DFT results

LAK + Landauer transport predicts that W at the (10-13)[1-210] symmetric tilt boundary in hexagonal close-packed Ru (dopant on Ru site, 1.5 dopant atoms/nm²) (remark: the same calculation in r2SCAN missed its lab check on pure metals' clean boundaries; may not be converged) has an excess specific resistance relative to the clean boundary of 0.041 fΩ m², a resistance–area product (RA) of 0.359 fΩ m², a R̄ of 38.9 % and an area-normalized Landauer conductance of 1.083 ×10¹⁵ S/m².
r²SCAN + Landauer transport predicts that asymmetric Σ17 GB (1 -5 5)∥(-7 -1 1) in bcc Mo, θ = 61.9°, with O on an interstitial site (site ranked 32 of 60 by stability with a machine-learned interatomic potential (1 = most stable), 0.71 solute atoms/nm²) (remark: this method missed its lab check on pure metals' clean boundaries) has an excess specific resistance relative to the clean boundary of 0.064 fΩ m², a resistance–area product (RA) of 1.02 fΩ m², a mean electron reflectance with the (1 -5 5) grain as the incident side of 53.7 %, a mean electron reflectance with the (-7 -1 1) grain as the incident side of 56.2 % and an area-normalized Landauer conductance of 0.5413 ×10¹⁵ S/m².